First-principles data

- cubic TiN (Fm-3m), relaxed [100] tensile loading at a fixed hydrostatic pressure of −2 GPa, stress and strain measured from equilibrium at that pressure: DFT-r2SCAN enthalpy per atom at 1% tensile strain relative to zero strain 1.7 meV per atom, enthalpy per atom at 2.5% tensile strain relative to zero strain 9.6 meV per atom, enthalpy per atom at 5% tensile strain relative to zero strain 34.1 meV per atom, enthalpy per atom at 7.5% tensile strain relative to zero strain 69.3 meV per atom
- wurtzite AlN (P63mc), Fe_{i} defect, q = +1, S = 3/2, without phonon–carrier scattering, n_def = 1×10²⁰ cm⁻³: r²SCAN + T-matrix and Boltzmann transport (remark: this method missed its lab check on dopants that give free carriers; the defect's scattering is probably a little low; leaves out scattering by the defect's spin or reorientation) phonon thermal conductivity normal to the c-axis at room temperature 151 W/(m K), lattice contribution to the thermal conductivity in the c direction at room temperature 139 W/(m K)
- electron-induced fragmentation of gas-phase BeI into I⁺, a neutral beryllium atom and 2 outgoing electrons: CCSD(T)//ωB97X-D3(BJ) (remark: not checked against measurements) 0 K thermochemical threshold energy 12.42 eV
- Si3Ge (P-4m2) doped with bismuth to 7.5×10²⁰ cm⁻³ (6.25% of the germanium sites), non-SOC calculation, ordered alloy host at its undoped r2SCAN lattice constants, periodic neutral impurity array: DFT-r2SCAN (remark: not checked against measurements; the sampled k-points may miss some valleys) EF − E_CBM of the pure host at equal electron concentration with a homogeneous compensating background charge 0.397 eV
- HfN (Fm-3m), slip by 1/2[1-10] on (110), under 3% compressive strain along the plane's normal, counting the work against that constant stress: LDA on r²SCAN geometries (remark: not checked against measurements) unstable SFE with out-of-plane relaxation only 2238 mJ/m²
- antipolar orthorhombic Pbca HfO2 with cation fractions of 3.12% lanthanum and 3.12% niobium, 0 GPa, Hf30LaNbO64 quasirandom supercell, single configuration: HSE06 on r²SCAN+rVV10 geometries (remark: not checked against measurements) energy above the polar orthorhombic phase (Pca2_1) -12.8 meV per formula unit
- (10-14) facet of MgCl2, ligand transfer Cl* + Hhfac → hfac* + HCl, which hands hfac to a top Mg atom (originally bonded to 5 Cl), lateral cell area of 1.56 nm²: ωB97M-V//r²SCAN+rVV10 (remark: r2SCAN+rVV10 missed its lab check on barriers; a higher saddle may lie on the way; a lower path may exist; the barrier may be largely the molecule's release from another site; the saddle may be that of another motion) ΔE‡ relative to the adsorbed state 0.80 eV, transition-state energy relative to the separated reactants -0.09 eV, reverse barrier from the adsorbed products 0.10 eV, highest overall barrier between any state and a later state, with the desorption step counted 0.87 eV
- gaseous MoCl2(NMe2), name: dichloro(dimethylamido)molybdenum: ωB97M-V//ωB97X-D3(BJ) Mo 4d character of the orbital vacated on vertical ionization 71 %, Cl 3p character of the orbital vacated on vertical ionization 27 %, r_rms of the orbital vacated on vertical ionisation 1.6 Å
- amorphous HfO2 surface with an OH density of 6.7 nm⁻², reaction O-H* + HfI4 → O-HfI3* + HI at a full inhibitor layer of (dimethylamino)trimethylsilane (bound by SiMe3(NMe2) + H* → SiC3H9* + C2H7N; 2.5 per nm²), less one molecule per cell,, lateral cell area: 1.19 nm²: rev-vdW-DF2//r²SCAN+rVV10 (remark: not checked against measurements; one patch of a glass that a learned potential made) ΔE_rxn (separated reactants → adsorbed products) -1.61 eV, net reaction energy with reactants and products at infinite separation -1.22 eV
- diffusion of the Si self-interstitial along the (103)[010] symmetric tilt grain boundary in C11b WSi2: RPBE (remark: not checked against measurements) segregation energy of the defect from the WSi2 lattice interior (negative = trapped at the boundary) -1.73 eV
- bare (110) face of RuAl, surface Ru atom (bonded to 6 Al and 4 Ru, and to As of the adsorbate; 0.1 Å above the adsorbate-free surface's top heavy atom) beside intact adsorbed AsH3, surface coverage 1.00 nm⁻²: r²SCAN+rVV10 (remark: at best metastable, as a reacted form is lower) shortest Ru–Al bond length 2.57 Å, d_max(Ru–Al) 2.65 Å, lower end of the Ru–Ru bond-length range 3.01 Å, largest bonded Ru–Ru distance 3.05 Å, distance from surface Ru to the bonded As atom of the adsorbate 2.42 Å
- CoCp(CO)2 adsorbed on hydroxylated monoclinic ZrO2(-111), with 4.5 bridging OH per nm², molecular adsorption, coverage 0.75 nm⁻²: RPBE-D3//r²SCAN+rVV10 (remark: not checked against measurements) adsorption energy E_ads (negative = exothermic) -0.69 eV
- a-InGaZnO4 (low density, 4.75 g/cc), O atom (bonded to 2 In and 1 Zn; 2.85 Å from the defect) at interstitial H (charge +1; as a hydroxyl; nearest metals Ga at 2.6 Å, In at 2.8 Å, Ga at 2.9 Å, Zn at 3.0 Å and Zn at 3.4 Å): HSE06 on r²SCAN geometries (remark: such values missed their lab check; a learned potential made the glass; the sign means little, as η is near 1) C_Q (e²qQ/h) of ¹⁷O -5.70 MHz
- non-crystalline In–Ga–Zn oxide with [In]:[Ga]:[Zn] = 1:2:1, O atom (neighbours Ga at 1.93 Å (which has 4 O), Ga at 2.02 Å (4 O), Zn at 2.07 Å (5 O), In at 2.30 Å (5 O); 2.9 Å from the defect) at an O vacancy (charge +2; the missing O was bonded to 2 Ga and 1 Zn; nearest metals Zn at 2.2 Å, Ga at 2.3 Å, Ga at 2.6 Å, Zn at 3.3 Å and Zn at 3.5 Å), broadened by 1 eV, energy scale aligned to the experimental peak of ZnO: r²SCAN with a full core hole (remark: such values missed their lab check; a learned potential made the glass) O K-edge absorption onset at a cross section of 0.25 Mb 531.90 eV, O K-edge XAS centroid (528–548 eV) 538.57 eV, O K-edge XAS peak position (1st of 2 peaks) 534.5 eV, O K-edge NEXAFS peak energy (2nd peak out of 2) 540.8 eV
- the aqueous cleavage of the Si-N bond of Si(NH2)(OH)2-NH2 (a cluster model of silicon nitride) by H3PO4, 3 further explicit waters, etchant at 1 mol/L, associative path: ωB97M-V/C-PCM//B3LYP-D4 (remark: this method missed its lab check; the change with temperature is unreliable; ωB97M-V's Si-N barriers are far below those from measured etch rates) log10 of the pseudo-first-order Eyring rate constant per bond in s⁻¹ at 80 °C and 1 mol/L etchant 8.6, log10 of the pseudo-first-order Eyring rate constant per bond in s⁻¹ at 160 °C and 1 mol/L etchant 9.1
- the first transition state in the aqueous cleavage of the Ge-H bond of Ge(GeH3)2F-H (a cluster model of germanium) by OH⁻, 3 further explicit waters, etchant at 1 mol/L, associative path; at this point: Ge-O forms and 2 H transfers: ωB97M-V/SMD//B3LYP-D4 Wiberg bond index of the Ge–H bond to the leaving group 0.94, IAO partial charge of the central Ge 0.61 e, IAO partial charge of the leaving hydrogen atom -0.09 e, WBI of the forming Ge–O bond 0.15